Simulation summary

Calculations on cubic InN with r²SCAN yield a net magnetic moment μ of 0.00 μ_B/atom.
Calculations on SiC6As2H18Cl4 (P2_1/c) with r2SCAN+rVV10 yield a net magnetic moment μ of 0.00 μ_B/atom.
With r2SCAN+U, we obtain for Ba16Co15TiO48 (P-1) (remark: the magnetic order is undecided) a net magnetic moment μ of 0.04 μ_B/atom.
Calculations on O5SiSn3 (P2_1) with r²SCAN yield a net magnetic moment μ of 0.00 μ_B/atom.
With HSEsol, we obtain for Cd15Hg8Mg8Se32Zn (P-4) a net magnetic moment μ of 0.00 μ_B/atom.
Calculations on Ag40Au15Hg (P1) with r²SCAN yield a net magnetic moment μ of 0.00 μ_B/atom.
With r2SCAN+rVV10, we obtain for Ag3Se4Sn (I-42m) a net magnetic moment μ of 0.00 μ_B/atom.
With r2SCAN+rVV10, we obtain for Hg8Cd7PtTe8Se8 (P1) a net magnetic moment μ of 0.00 μ_B/atom.
Calculations on C4O2S4 (P2_1/c) with r2SCAN+rVV10 yield a net magnetic moment μ of 0.00 μ_B/atom.
Calculations on Sb3SeTh2 (P4mm) with r2SCAN+rVV10 yield a net magnetic moment μ of 0.00 μ_B/atom.
With HSE06, we obtain for antiperovskite Ca3OSn (Pm-3m) a net magnetic moment μ of 0.00 μ_B/atom.
Calculations on Cs24O24Pr7Sr (Cm) with r2SCAN0 (remark: 4f moments left out; the magnetic order is undecided) yield a net magnetic moment μ of 0.02 μ_B/atom.